LaYTaNbO8 in P2
functional: DFT (PBEsol)
V/N: 12.8 Å^3/atom

Ga₄NPAs₂ in P4̄2m, 100% unlike-species pairs, Imm2 ordering
functional: DFT (PBEsol)
V/N: 18.8 Å^3/atom

Li4AgAlSn2 in C2/m
functional: DFT (PBEsol)
V/N: 19.0 Å^3/atom

GeH₄ (germane) in Cmcm
functional: DFT (PBEsol)
V/N: 7.9 Å^3/atom